Relaxed structures from a DFT study of these cases:
- the reaction AlCl3* + TMEDA(g) → AlCl3(TMEDA)* (TMEDA = tetramethylethylenediamine) at a top Al atom (originally bonded to 3 O) on bare α-Al2O3(0001)
- the reaction AlCl3(TMEDA)* + 3 H* (on O) → Al vacancy holding 3 H + AlCl3(TMEDA)(g) (TMEDA = tetramethylethylenediamine) at a top Al atom (originally bonded to 3 O) on bare α-Al2O3(0001)
- the reaction Al* + 3 HCl(g) + TMEDA(g) → Al vacancy holding 3 H + AlCl3(TMEDA)(g) (TMEDA = tetramethylethylenediamine) at a top Al atom (originally bonded to 3 O) on bare α-Al2O3(0001)
- the etch reaction 1/2 Al2O3(s) + 3 HCl(g) + TMEDA(g) → AlCl3(TMEDA)(g) + 1.5 H2O(g) (TMEDA = tetramethylethylenediamine) of bulk Al2O3 (R-3c)
- a top Al atom (originally bonded to 3 O) carrying 3 Cl (the surface has 3 H on its O atoms) on bare α-Al2O3(0001)
- a top Al atom (originally bonded to 3 O) carrying 3 Cl and 1 TMEDA (the surface has 3 H on its O atoms; TMEDA = tetramethylethylenediamine) on bare α-Al2O3(0001)

They can include metastable forms and reference structures, such as a clean host or a free molecule. Learned potentials proposed many of the starting structures, and made any amorphous part.

A slab (Al56C6Cl3H19N2O84), relaxed in r2SCAN+rVV10 with the first 35 atoms held:
170
Lattice="12.5758 0 0 -6.2879 10.891 0 0 0 27.5" pbc="T T F"
Al 0.001 0 6
Al 8.085 1.556 6
Al 3.594 3.112 6
Al -0.897 4.668 6
Al 7.187 6.224 6
Al 2.696 7.78 6
Al -1.796 9.335 6
O 11.002 0.59 6.137
O 1.299 1.069 6.137
O 3.871 1.453 6.137
O 6.511 2.146 6.137
O 9.383 2.625 6.137
O -0.621 3.009 6.137
O 2.019 3.702 6.137
O 4.892 4.181 6.137
O 7.464 4.565 6.137
O -2.472 5.258 6.137
O 0.401 5.737 6.137
O 2.972 6.121 6.137
O 5.612 6.814 6.137
O -4.091 7.293 6.137
O -1.519 7.677 6.137
O 1.121 8.369 6.137
O 3.994 8.848 6.137
O 6.565 9.233 6.137
O -3.37 9.925 6.137
O -0.498 10.404 6.137
O 2.074 10.789 6.137
Al 5.391 1.038 7.002
Al 0.899 2.594 7.002
Al 8.984 4.149 7.002
Al 4.492 5.705 7.002
Al 0.001 7.261 7.002
Al -4.491 8.817 7.002
Al 3.594 10.373 7.002
Al 2.697 0.512 7.28
Al 10.775 2.075 7.276
Al 6.29 3.631 7.289
Al 1.803 5.191 7.285
Al -2.696 6.746 7.283
Al 5.389 8.295 7.286
Al 0.898 9.854 7.285
O 4.275 0.078 8.278
O 6.797 0.564 8.282
O 9.595 0.932 8.271
O -0.217 1.61 8.273
O 2.307 2.116 8.287
O 5.101 2.488 8.289
O 7.88 3.178 8.274
O 10.406 3.667 8.299
O 0.606 4.042 8.279
O 3.375 4.714 8.314
O 5.888 5.225 8.296
O 8.713 5.604 8.273
O -1.111 6.289 8.276
O 1.4 6.78 8.276
O 4.2 7.152 8.285
O 6.971 7.849 8.274
O -3.09 8.344 8.271
O -0.289 8.71 8.273
O 2.474 9.388 8.287
O 4.979 9.891 8.272
O -4.79 10.286 8.286
Al 8.096 1.562 9.162
Al 3.607 3.094 9.21
Al -0.89 4.698 9.188
Al 7.204 6.245 9.173
Al 2.688 7.763 9.187
Al -1.802 9.344 9.16
Al 6.26 10.869 9.174
Al 0.893 2.589 9.476
Al 5.404 1.027 9.614
Al 9.019 4.157 9.607
Al 4.493 5.715 9.621
Al -0.008 7.267 9.581
Al -4.499 8.822 9.62
Al 3.574 10.35 9.577
O 7.506 4.819 10.417
O -3.184 9.831 10.429
O -0.683 10.283 10.439
O 8.367 0.106 10.47
O 11.138 0.462 10.472
O 1.093 1.05 10.499
O 3.927 1.678 10.55
O 6.683 2.08 10.457
O 9.18 2.524 10.474
O -0.557 3.168 10.523
O 2.124 3.534 10.519
O 4.712 4.022 10.517
O -2.261 5.129 10.487
O 0.215 5.651 10.474
O 2.968 6.321 10.472
O 5.804 6.709 10.48
O 8.3 7.196 10.469
O -1.517 7.872 10.481
O 1.279 8.244 10.488
O 3.803 8.747 10.499
O 6.536 9.456 10.451
Al 6.373 3.746 11.268
Al 0.875 9.859 11.449
Al 2.702 0.486 11.472
Al 10.72 2.053 11.465
Al 1.803 5.186 11.507
Al -2.719 6.751 11.494
Al 5.411 8.272 11.515
Al -1.833 9.315 11.724
Al 8.051 1.579 11.75
Al -0.922 4.71 11.79
Al 7.184 6.238 11.79
Al 2.718 7.758 11.774
Al 6.254 10.866 11.762
Al 3.614 3.043 11.869
Al 0.852 2.587 12.068
O 6.925 0.462 12.542
O 7.533 3.097 12.55
O -4.784 10.428 12.505
O 9.557 1.152 12.641
O -0.432 1.534 12.577
O 2.391 1.972 12.582
O 10.481 3.576 12.593
O 0.607 4.224 12.585
O 3.222 4.614 12.575
O 6.015 5.068 12.553
O 8.71 5.794 12.621
O -1.3 6.223 12.646
O 1.581 6.665 12.646
O 4.232 7.317 12.633
O -2.962 8.237 12.61
O -0.305 8.945 12.627
O 2.27 9.292 12.617
O -2.206 10.833 12.587
H 8.962 4.862 12.7
Al 0.009 7.286 12.717
O 6.828 7.763 12.673
O 5.142 9.774 12.654
Al 3.559 10.375 12.697
Al 4.481 5.677 13.065
Al -4.481 8.861 13.122
Al 5.413 0.78 13.231
O 4.863 2.495 13.346
H -1.87 3.274 13.476
H 7.425 3.332 13.472
H 2.98 0.246 14.278
H 1.745 2.725 14.581
H 1.316 0.55 14.655
C 2.225 0.094 15.041
Al 4.784 2.832 15.078
N -4.334 9.498 15.082
H 6.156 9.737 15.216
Cl 4.279 5.159 15.28
H -2.297 9.002 15.254
Cl 5.592 0.404 15.395
C 1.877 2.963 15.633
H -3.417 7.666 15.559
H 2.034 4.032 15.728
H 6.751 8.143 15.697
C -3.241 8.73 15.721
C 6.95 9.214 15.749
Cl 6.615 3.268 16.139
N 3.072 2.226 16.153
H 0.997 2.665 16.209
C 2.667 0.764 16.338
H 3.52 0.259 16.781
H -3.199 8.925 16.797
H 6.971 9.524 16.798
H 1.857 0.791 17.075
C 3.371 2.721 17.529
H 3.629 3.778 17.49
H 4.21 2.161 17.939
H 2.491 2.59 18.163

A slab (Al56C6Cl3H19N2O84), relaxed in r2SCAN+rVV10 with the first 35 atoms held:
170
Lattice="12.5758 0 0 -6.2879 10.891 0 0 0 27.5" pbc="T T F"
Al 0.001 0 6
Al 8.085 1.556 6
Al 3.594 3.112 6
Al -0.897 4.668 6
Al 7.187 6.224 6
Al 2.696 7.78 6
Al -1.796 9.335 6
O 11.002 0.59 6.137
O 1.299 1.069 6.137
O 3.871 1.453 6.137
O 6.511 2.146 6.137
O 9.383 2.625 6.137
O -0.621 3.009 6.137
O 2.019 3.702 6.137
O 4.892 4.181 6.137
O 7.464 4.565 6.137
O -2.472 5.258 6.137
O 0.401 5.737 6.137
O 2.972 6.121 6.137
O 5.612 6.814 6.137
O -4.091 7.293 6.137
O -1.519 7.677 6.137
O 1.121 8.369 6.137
O 3.994 8.848 6.137
O 6.565 9.233 6.137
O -3.37 9.925 6.137
O -0.498 10.404 6.137
O 2.074 10.789 6.137
Al 5.391 1.038 7.002
Al 0.899 2.594 7.002
Al 8.984 4.149 7.002
Al 4.492 5.705 7.002
Al 0.001 7.261 7.002
Al -4.491 8.817 7.002
Al 3.594 10.373 7.002
Al 2.701 0.512 7.282
Al 10.774 2.072 7.269
Al 6.288 3.631 7.293
Al 1.806 5.197 7.286
Al -2.696 6.752 7.281
Al 5.388 8.293 7.284
Al 0.895 9.851 7.284
O 4.272 0.08 8.281
O 6.796 0.565 8.279
O 9.596 0.94 8.269
O -0.219 1.614 8.28
O 2.309 2.118 8.294
O 5.102 2.489 8.293
O 7.885 3.181 8.283
O 10.407 3.672 8.295
O 0.605 4.031 8.275
O 3.374 4.71 8.319
O 5.891 5.223 8.301
O 8.718 5.604 8.285
O -1.122 6.293 8.266
O 1.403 6.783 8.265
O 4.202 7.148 8.284
O 6.973 7.848 8.278
O -3.098 8.347 8.27
O -0.292 8.714 8.27
O 2.481 9.392 8.274
O 4.983 9.883 8.258
O -4.786 10.285 8.282
Al -0.888 4.709 9.134
Al 8.089 1.554 9.157
Al 3.612 3.095 9.224
Al 7.198 6.248 9.177
Al 2.688 7.76 9.194
Al -1.807 9.344 9.172
Al 6.269 10.849 9.156
Al 0.903 2.586 9.478
Al 5.403 1.023 9.623
Al 9.015 4.174 9.606
Al 4.49 5.72 9.63
Al 0.003 7.308 9.614
Al -4.489 8.818 9.631
Al 3.555 10.319 9.563
O 11.156 0.421 10.407
O 7.515 4.83 10.438
O 0.243 5.647 10.394
O -1.546 7.878 10.446
O 1.318 8.281 10.444
O -3.189 9.831 10.445
O -0.682 10.284 10.438
O 8.383 0.131 10.467
O 1.086 1.049 10.499
O 6.687 2.089 10.456
O 9.219 2.561 10.486
O -0.61 3.194 10.546
O 2.092 3.537 10.545
O 4.707 4.026 10.529
O -2.252 5.112 10.529
O 2.97 6.322 10.473
O 5.807 6.723 10.479
O 8.306 7.186 10.485
O 3.808 8.746 10.492
O 6.547 9.454 10.459
O 3.926 1.686 10.563
Al 10.758 1.934 11.278
Al 6.371 3.755 11.289
Al 2.72 0.483 11.488
Al 1.821 5.235 11.534
Al -2.693 6.764 11.489
Al 5.38 8.285 11.521
Al 0.858 9.831 11.475
Al 8.046 1.601 11.745
Al -0.79 4.893 11.669
Al 7.173 6.268 11.79
Al 2.662 7.776 11.796
Al -1.798 9.282 11.753
Al 6.274 10.869 11.757
Al 3.621 3.045 11.909
Al 0.853 2.614 12.073
O 6.934 0.473 12.534
O -0.479 1.583 12.508
O 6.007 5.101 12.545
O -4.785 10.452 12.529
O 9.605 1.239 12.587
O 2.378 1.975 12.59
O 7.507 3.084 12.585
O 0.554 4.24 12.587
O 3.21 4.624 12.589
O 8.714 5.698 12.604
O -1.304 6.237 12.634
O 1.497 6.695 12.6
O 4.207 7.333 12.631
O -2.979 8.22 12.63
O -0.282 8.881 12.587
O 2.286 9.337 12.628
O 5.129 9.815 12.642
O -2.19 10.822 12.593
O 6.826 7.783 12.694
Al 3.553 10.44 12.738
H 8.052 3.787 12.955
Al 4.471 5.697 13.085
Al 5.426 0.783 13.248
Al -4.481 8.889 13.152
Al -0.02 7.288 13.308
O 4.852 2.498 13.364
H 8.936 5.958 13.502
H 3.011 0.261 14.304
H 1.79 2.74 14.582
H 1.347 0.562 14.691
O -0.145 7.287 15.035
C 2.259 0.109 15.069
Al 4.832 2.838 15.112
N -4.296 9.51 15.11
H -2.249 8.954 15.227
Cl 4.317 5.187 15.275
H 6.193 9.74 15.291
Cl 5.635 0.422 15.397
H 0.462 7.841 15.524
C 1.904 2.978 15.634
H -3.391 7.679 15.638
H 2.045 4.049 15.738
C -3.187 8.746 15.736
H 6.809 8.155 15.785
C 7.004 9.227 15.81
N 3.097 2.248 16.173
H 1.016 2.673 16.194
Cl 6.537 3.279 16.346
C 2.703 0.785 16.363
H 3.561 0.286 16.806
H -3.101 8.98 16.8
H 7.047 9.554 16.852
H 1.894 0.805 17.102
H 3.625 3.811 17.51
C 3.361 2.756 17.552
H 4.188 2.199 17.991
H 2.462 2.636 18.161
